Computed values

N on a 3-fold site neighboring Nb in a 2 nm HfO2 film over a 1.17 nm SiO2 interfacial layer with a +0.2 V dipole layer | HSE06 trap levels in a Markov noise model with charge-sheet steps | log10 of the random telegraph noise in µV 1.94